Calculated properties

X2 phase O5SiY2, Pb replacing Y (6-fold site), 1 in 8 by r2SCAN meta-GGA → net spin magnetic moment per cell 1 μ_B, maximum spin magnetic moment on a single atom 0.270 μ_B
Cd3ZnSn2O8 (space group Pm), neutral Sn vacancy (site 1 of 2), 28-atom cell by r2SCAN+D3(BJ) → net spin magnetic moment per cell 4 μ_B, maximum spin magnetic moment on a single atom 0.790 μ_B
CdI2, Te substituting for I in a sheet, 1 in 24 by GAM → net spin magnetic moment per cell 1 μ_B, maximum spin magnetic moment on a single atom 0.263 μ_B
O6Si2Zr (space group C2/c, monoclinic), In replacing Si, 1 in 8 by r2SCAN+D3(BJ) → net spin magnetic moment per cell 1 μ_B, maximum spin magnetic moment on a single atom 0.259 μ_B